DFT results

MS1 predicts that LaPd4Pt2Sb (P-4m2) (remark: doubtful: it includes the strain energy of another functional's geometry) has an energy of mixing ΔE<sub>mix</sub> (reference states: LaPd<sub>6</sub>Sb and LaPt<sub>6</sub>Sb, both in space group P4/mmm) of -15.34 meV per atom.